Computed values

Task: estimate the HISS result for YCu4Ga8 (space group C2/m).
Answer: density of states N(E) averaged over approximately E_F ± 0.4 eV 0.219 states/eV per atom

Task: estimate the hybrid DFT (HSE06) result for Si substituting for Al in BaMg5Al2 (space group Immm) (1 in 16).
Answer: ΔE_sub -0.42 eV

Q: What does optB86b-vdW give for Pt2GeSn (space group Pmmn)?
A: The density of states N(E) averaged over approximately E_F ± 0.4 eV is 0.402 states/eV per atom.

Task: estimate the DFT (PBEsol) result for TlHgAsS3 (space group Cmce).
Answer: formation energy per atom -0.23 eV/atom

Q: What does DFT (PBEsol) give for La4Cs4Se3STe4 (space group R3m)?
A: The single-crystal elastic constant C33 is 52.17 GPa, the single-crystal elastic constant C44 is 18.26 GPa, the largest normal-mode wavenumber at the simulation cell's Brillouin-zone center is 183.7 cm^-1, the ΔH_mix relative to LaCsSeTe (R3m) and LaCsSTe (R3m) is 1.002 meV per atom, the Hill-averaged Poisson ratio is 0.270 and the longitudinal wave speed c_L in a polycrystal is 3.206 km s⁻¹.

Task: estimate the r2SCAN+rVV10 result for Zn substituting for Al (site 2 of 2) in Sc3In3Al2N8 (space group P3m1) (1 in 4).
Answer: total magnetization of the cell 1 μ_B and largest local spin magnetic moment μ_spin 0.222 μ_B

Q: What does hybrid DFT (HSE06) give for a (001)-oriented surface of Pt8PdCu2 (space group C2/m) (thickness t = 11.8 Å)?
A: The calculated band gap is 0.00 eV.

Q: What does DFT (PBEsol) give for a (10-11)-oriented surface of SrLa2 (space group P-3m1) (thickness t = 9.3 Å)?
A: The density of states N(E) averaged over approximately E_F ± 0.2 eV is 1.743 states/eV per atom.